Simulation summary

According to DFT-PBEsol, strontium titanium tin oxide (Sr$_2$TiSnO$_6$) [P4/mmm] (pressurized to 2.5 GPa) has a volume of 12.4 Å³/atom. According to DFT-PBEsol, CuPt-ordered In$_{0.5}$Ga$_{0.5}$As has an energy of formation of -0.23 eV/atom. At the DFT-PBE level, Hg2SeTe [P3m1] (on the lattice of Cd2SeTe) (remark: without LO-TO splitting) shows a top optical phonon of 154 cm-1. At the PBE+D3(BJ) level, ZnFeAsCl [Cm] (-1.2% isotropic strain within the (001) plane) shows a volume of 22.0 Å³/atom.